formula  symmetry  system  method  remark  result  measured
cubic LaGaO3  -  -  r2SCANh  -  strong optical absorption onset E_onset at 10 μm⁻¹ 5.433 eV; reflectance R at λ = 589 nm 13.00 %; n at 589 nm 2.128; extinction coefficient k at 589 nm 0.000; n at 193 nm 2.709; extinction coefficient k at 193 nm 0.932  -
Mg3La2O6  R3m  -  LDA  -  calculated band gap 0.45 eV  -
V2W2Mo3  C2/m  -2.25% biaxial strain in the (001) plane  r2SCAN  -  calculated band gap 0.00 eV  -
Pt5Cu  P-62m, No. 189  +5.4% shear strain between [0001] and [1-100]  PBEsol  -  electronic DOS in a window of about ±0.2 eV centered on the Fermi energy 1.591 states/eV per atom; strain energy per atom 5.797 meV atom⁻¹; stress in shear 2.241 GPa  -
Cu2ZnSiS4  Pmn21  +4.5% uniaxial strain along [010]  HSE06  -  calculated band gap 2.74 eV  unstrained Cu2ZnSiS4 (orthorhombic, wurtzite-derived, Pmn21): band gap 3.04 eV
MnCoPd2Ni2  P2/m  -  HSE06  doubtful  formation energy -0.33 eV/atom  -
C2H18CdN2O12S2  P-1, No. 2  at 0.5 GPa  HSE06+D3(BJ)  doubtful  hole effective mass (harmonic mean over directions) 3.489 mₑ  -
ordered HfS0.2Se0.8Te  P3m1, No. 156  on the lattice of Pt5SSe4Te5  r2SCAN+rVV10  -  mean nearest-neighbour (NN) spacing 2.668 Å; ⟨dNN⟩ (Hf site, 6-fold coordination) 2.681 Å  -
Zr6SnBi2  P-62m, No. 189  -  HSE06  -  C33 159.4 GPa; C44 56.20 GPa; Voigt-Reuss-Hill Poisson ratio ν_VRH 0.308; longitudinal sound speed in the polycrystalline material 4.566 km/s; transverse sound velocity vt of the polycrystalline aggregate 2.406 km/s; θD from the mean sound velocity 280.1 K  -
ordered Ga0.5Al0.5As0.125P0.125Sb0.75  Cm, No. 8  at 6 GPa  TPSS  -  electronic DOS in a window of about ±0.4 eV centered on the Fermi energy 0.046 states/eV per atom  -
Pd7PbAs2  I4/mmm, No. 139  -  PBEsol  -  frequency of the lowest Γ-point optical mode (negative values denote imaginary frequencies) 61.92 cm-1; reflectance R at λ = 589 nm 58.43 %; n at 589 nm 2.510; extinction coefficient k at 589 nm 3.440; n at 193 nm 1.612; extinction coefficient k at 193 nm 1.626  -
Mo2VReS8  Imm2, No. 44  -2.4% biaxial strain in the (010) plane  rev-vdW-DF2  -  calculated minimum direct energy gap 1.306 eV  -